Simulation summary

1. amorphous ZnGeHfOx (Zn:Ge:Hf = 60:23:17): r2SCAN with HSE06's shift (remark: a learned potential made the glass) refractive index at 633 nm 1.957
2. amorphous ZnMgAlOx (Zn:Mg:Al = 72:17:11): r2SCAN with HSE06's shift (remark: a learned potential made the glass) refractive index at 633 nm 1.929
3. amorphous Si0.345C0.397N0.259:H (42 at.% H, ρ = 2.481 g/cm³): r2SCAN with HSE06's shift (remark: a learned potential made the glass; this method failed a lab check: refractive index) refractive index at 633 nm 2.099
4. amorphous Si-B-La-O-N (cation ratio Si:B:La = 74:15:11, N/(N+O) = 0.08): r2SCAN with HSE06's shift (remark: a learned potential made the glass) refractive index at 633 nm 1.589
5. amorphous Zn74Ge26 oxide: r2SCAN with HSE06's shift (remark: a learned potential made the glass) refractive index at 633 nm 1.930
6. amorphous ZnGaHfOx (Zn:Ga:Hf = 55:34:11): r2SCAN with HSE06's shift (remark: a learned potential made the glass) refractive index at 633 nm 1.970
7. amorphous Si-La-B-Y-O-N (cation ratio Si:La:B:Y = 62:17:16:5, N/(N+O) = 0.4): r2SCAN with HSE06's shift (remark: a learned potential made the glass) refractive index at 633 nm 1.834
8. amorphous ZnGeInOx (Zn:Ge:In = 74:20:6): r2SCAN with HSE06's shift (remark: a learned potential made the glass) refractive index at 633 nm 1.966
9. amorphous Si0.258B0.226N0.516:H (38 at.% H, ρ = 2.545 g/cm³): r2SCAN with HSE06's shift (remark: a learned potential made the glass; this method failed a lab check: refractive index) refractive index at 633 nm 2.099
10. amorphous zinc indium oxide (Zn0.7In0.3O1.15): r2SCAN with HSE06's shift (remark: a learned potential made the glass) refractive index at 633 nm 2.150
11. amorphous Si-La-Al-O-N (cation ratio Si:La:Al = 67:19:14, N/(N+O) = 0.3): r2SCAN with HSE06's shift (remark: a learned potential made the glass) refractive index at 633 nm 1.808
12. amorphous Si–N–O–H (62 at.% Si, 18 at.% N, 6 at.% O and 14 at.% H, ρ = 2.112 g/cm³): r2SCAN with HSE06's shift (remark: a learned potential made the glass; this method failed a lab check: refractive index) refractive index at 633 nm 3.059